Within PBE, AsBr2PPd2 (P21, no. 4) is found to have an avg. distance from P to its 4 NNs of 2.355 Å and an avg. distance from As to its 4 NNs of 2.500 Å.

Within PBEsol, ZnCdAl4O8 (Amm2) is found to have a formation energy from the elements of -2.51 eV per atom.

A neutral Ca vacancy in CaAgAs (P31m) (27-atom cell, from the pure elements) was studied in r2SCAN, where its E_f equals 3.97 eV.

Sb substituting for Si (site 3 of 5) in Ge3Si5 (P3m1) (1 in 20) was studied in PET-OMat-S (machine-learned potential), where its energy of substitution equals 0.75 eV.